Calculated properties

With PBE+U, we obtain for a (110) film of Na2HgO2 (about 7 Å thick, with Cu for the outermost Hg) a largest spin moment on one atom of 0.444 μB.